Formula  Space group  Case  Theory  Remark  Result
L12 Ir3Nb  -  -  PET-OMAD-S (machine-learned potential)  -  bulk modulus B 304 GPa
trigonal AuPd2Sn2  P3m1  external pressure of 3 GPa  revTPSS  -  electronic density of states near the Fermi level (within about 0.2 eV) 0.356 states/eV per atom
orthorhombic Cu2S3Si  Cmc21  +2.25% (010) biaxial strain  r2SCAN+D3(BJ)  -  direction-averaged optical dielectric constant 7.917; static refractive index n(0) averaged over directions 2.814
cubic NbPbRh  F-43m  cell parameters taken from NbRhSn  revM06  -  calculated energy band gap 2.89 eV
tetragonal Ga2Ru  I4/mmm  -  PBEsol  -  arithmetic mean of the Voigt and Reuss shear moduli 101.6 GPa; Hill-averaged Young's modulus 256.6 GPa; stiffness matrix element C11 266.5 GPa; stiffness matrix element C12 152.1 GPa; stiffness matrix element C13 121.9 GPa; stiffness matrix element C33 299.3 GPa
ZrSc  Pmma  1 + 1 superlattice  TPSS  -  electronic density of states near the Fermi level (within about 0.4 eV) 1.337 states/eV per atom
RbSnInBr4Cl2  C2  -  optPBE-vdW  -  me* 0.89 m_0
tetragonal CaLaNi  I4mm  -  rMS-RPBEl  doubtful  average electron speed at the Fermi level 2.738 10⁵ m/s
tetragonal Ga2GeMgN4  I-42m  -  r²SCAN  -  frequency of the lowest Γ-point optical mode (negative values denote imaginary frequencies) 208.1 1/cm
Mg4ZnCdS6  C2/m  at 15 GPa  PBEsol  -  average volume per atom 15.3 A^3/atom
monoclinic I6LiMg2Na  Cm  -  PET-MAD-S 1.6 (machine-learned potential)  -  bulk modulus B 13 GPa
Zn2SnSiSbP3  P1  -  HSE06  -  calculated energy band gap 1.50 eV
monoclinic As2B5N2P  Cm  -  r²SCAN  -  lattice parameter a 10.01 Å; b-axis length 3.066 Å; lattice parameter c 7.480 Å; mass per unit volume 4.371 g/cm³; nearest-neighbor distance averaged over all atoms 1.760 Å; lattice angle β of the conventional cell 119.5 deg
rhombohedral FeNb2V3  R-3m  -1.5% (0001) biaxial strain  SCAN  -  electronic density of states near the Fermi level (within about 0.2 eV) 0.883 states/eV per atom
tetragonal NbPd  P4/mmm  -  HSE06  -  electronic density of states near the Fermi level (within about 0.2 eV) 0.592 states/eV per atom; average electron speed at the Fermi level 7.320 10⁵ m/s
monoclinic Al6As2P3Sb  Cm  cell parameters taken from Ga6P3SbAs2  MACE-MPA-0 (machine-learned potential)  without LO-TO splitting  top zone-centre optical mode 396 1/cm